Q: What does kinetic Monte Carlo on BEEF-vdW (VASP) give for oxygen on Ru(0001), after 1.5 L of O2 at 200 K?
A: The coverage of adsorbed oxygen is 0.45 ML.

Task: estimate the PET-MAD (a learned potential) result for oxygen adsorbed on a single atomic layer of ruthenium on rhenium (0001) after a dose of 14 langmuir of O2 at 400 kelvin.
Answer: adsorption energy E_ads of the final O adatoms -1.97 eV and average O adsorption energy -3.16 eV